Simulation summary

crystal & system & method & remark & E(TS) − E(adsorbed reactants) [eV] & ΔETS (vs. separated reactants) [eV] & reverse activation barrier Ea,r with respect to the adsorbed products [eV] & overall kinetic barrier (largest E_later − E_earlier over all pairs of states, counting desorption) [eV] \\
\hline
α-cristobalite SiO2(101) with 4.9 single silanols per nm² & reaction Zn-O-H* + ZrCl4 → Zn-O-ZrCl3* + HCl (next cycle's ligand exchange; following O-H* + ZnMe2 → O-ZnMe* + CH4 and then O-ZnMe* + H2O → O-Zn(OH)* + CH4; the grafted Zn is bonded to one O and one OH of the surface), 1.63 nm² cell & r2SCAN+rVV10 & this method missed its lab check on barriers & 1.23 & -0.67 & 0.24 & 1.47 \\